DFT results

| crystal | method | remark | result |
|---|---|---|---|
| tetragonal MgSiAs₂(001)/cubic BaSnO₃(110) stack, lattice match 4 | r²SCAN+rVV10 | - | work of separation 1.67 J m⁻²; shortest nearest-neighbor distance across the interface 1.63 Å; interface dipole 0.457 eV |
| Fd-3m Lu2Ti2O7(100) on P21/c TaON(100) | r²SCAN+rVV10 | - | work of separation 1.54 J m⁻²; shortest nearest-neighbor distance across the interface 1.92 Å; interface dipole -0.473 eV |
| orthorhombic V₂B₃(010)/orthorhombic Ba₂ZnAs₂(010) stack | r²SCAN+rVV10 | this method failed a lab check: work of separation | work of separation 1.38 J m⁻² |
| tetragonal Zr₂Si(211)/hexagonal CdSe(101̄0) stack | r²SCAN+rVV10 | this method failed a lab check: work of separation | work of separation 1.63 J m⁻² |
| hexagonal ScB₂(112̄0)/hexagonal Ru(0001) stack, lattice match 2 | r²SCAN+rVV10 | - | work of separation 4.64 J m⁻²; shortest nearest-neighbor distance across the interface 2.10 Å; Φ(ScB₂) − Φ(Ru) -1.35 eV |
| P63/mmc InSe(0001) on Imm2 SrSi6N8(010) | r²SCAN+rVV10 | - | work of separation 0.232 J m⁻²; shortest nearest-neighbor distance across the interface 3.20 Å; interface dipole -0.0651 eV |
| rhombohedral Th₃N₄(0001)/cubic CaS(100) stack | r²SCAN+rVV10 | - | work of separation 0.714 J m⁻²; shortest nearest-neighbor distance across the interface 2.56 Å; interface dipole 0.301 eV |
| cubic LaSe(100)/cubic GeTe(100) stack | r²SCAN+rVV10 | this method failed a lab check: work of separation | work of separation 1.23 J m⁻² |